Calculated properties

Calculations on complex of one oxygen vacancy and 2 hydrogen atoms near the a-HfO2/a-InGaZn4O7 interface (at a depth of 0.6 Å in amorphous InGaZn4O7 from interface 1) with HSE06 (remark: one site in one model; a nearby site is lower; a lower state of another sort isn't counted; includes a wider rearrangement of the stack; a lower structure may be missing; not checked against measurements) yield a binding energy (positive if bound) relative to 2 separate atoms of interstitial H 5.8 Å into the amorphous InGaZn4O7 (Fermi level at the CBM of amorphous InGaZn4O7) of 0.43 eV.